formula  symmetry  theory  volume [Å3/atom]
Ni-Pt-Pd compound NiPt2Pd  #123  EAM (force field)  13.7